DFT results

1. amorphous SiO2 with 4.1 OH per nm², reaction O-[C4H12NSi]* + MoOF4 → O-MoOF3* + [C4H12NSi]F at a full inhibitor layer of bis(dimethylamino)dimethylsilane (bound by SiMe2(NMe2)2 + H* → SiC4H12N* + C2H7N; 2.1 per nm²), 1.45 nm² cell: optB88-vdW//r2SCAN+rVV10 (remark: not checked against measurements; one patch of a glass that a learned potential made; the slab has a lower form) ETS − E(separated reactants) 0.91 eV, activation barrier relative to the adsorbed state 1.96 eV, E(adsorbed products) − E(separated reactants) -0.05 eV, reaction energy including product desorption, relative to the separated reactants 0.26 eV